First-principles data

According to PET-OMAD-S (machine-learned potential), the neutral Zn vacancy (site 3 of 3) in Sr4PdZn3 (No. 25) (32-atom supercell, elemental reference states) has a defect formation energy of 0.60 eV.

At the MACE-MPA-0 (machine-learned potential) level, the neutral Cu vacancy (next to 6 Cu and 6 Pt) in Pt2Cu3 (No. 84) (40-atom supercell, Cu-rich conditions) shows a defect formation energy of 1.41 eV.

At the HSE06 level, the neutral Pd vacancy (site 7 of 7) in Pt3Pd13 (No. 38) (32-atom supercell, Pt-rich conditions) (remark: doubtful: it includes the strain energy of another functional's geometry) shows a defect formation energy of 1.07 eV.

According to PET-OMat-S (machine-learned potential), the neutral Sn vacancy (site 1 of 2) in TiSn4Se10 (No. 164) (45-atom supercell, elemental reference states) (remark: doubtful: it includes the strain energy of another functional's geometry) has a defect formation energy of 4.34 eV.

At the PBEsol level, a neutral Cu-on-Ni antisite (5-fold site) in Ca2Ni3CuGa4 (P-4m2) (30-atom cell, from the pure elements) shows a defect formation energy of 0.32 eV.

According to r2SCAN+D3(BJ), neutral interstitial Zn in ZnSiN2 (No. 160) (28-atom supercell, elemental reference states) has a defect formation energy of 5.18 eV.

According to HSE06, neutral antisite In on the Nb sublattice (site 2 of 4) in Nb15In (No. 221) (32-atom supercell, In-rich conditions) (remark: doubtful: it includes the strain energy of another functional's geometry) has a defect formation energy of -0.29 eV.

According to r2SCAN+SOC, the neutral Sn vacancy in Pd4NiCuSn2 (No. 47) (32-atom supercell, elemental reference states) (remark: doubtful: it includes the strain energy of another functional's geometry) has a defect formation energy of 2.25 eV.